First-principles data

Li2S (space group Pnma) by DFT-r2SCAN -> electrons per atom (filled shells, S 3p) 5.4, band centre from the valence band top (filled shells, S 3p) -1.56 eV